Q: What does HSE give for an oxygen atom occupying a phosphorus lattice site in zinc-blende aluminum phosphide (relaxed off-site O configuration, -1 charge state)?
A: The distance from O to Al (the 2 nearest Al among the neighbors of O and of its starting site) is 1.84 Å, the stretching force constant between O and Al (the 2 nearest Al among the neighbors of O and of its starting site) is 8.1 eV/Å², the distance from O to Al (the 3rd nearest Al among the neighbors of O and of its starting site) is 1.99 Å, the stretching force constant between O and Al (the 3rd nearest Al among the neighbors of O and of its starting site) is 1.1 eV/Å², the distance from O to Al (the 4th nearest Al among the neighbors of O and of its starting site) is 3.04 Å and the stretching force constant between O and Al (the 4th nearest Al among the neighbors of O and of its starting site) is 0.6 eV/Å².

Q: What does HSE give for an oxygen interstitial defect in aluminum nitride (AlN) (net charge -2 e)?
A: The distance from O to Al (the 3 nearest Al) is 1.79 Å, the stretching force constant between O and Al (the 3 nearest Al) is 10.9 eV/Å², the distance from O to N (the 3 nearest N) is 2.33 Å, the stretching force constant between O and N (the 3 nearest N) is 9.1 eV/Å², the distance from O to N (the 4th to 6th nearest N) is 2.40 Å and the stretching force constant between O and N (the 4th to 6th nearest N) is 7.5 eV/Å².